Computed values

- amorphous Hf70Al30 oxynitride with 50% N: r2SCAN+rVV10 (remark: a learned potential made the glass) electronic dielectric constant 5.41, static dielectric constant 22.3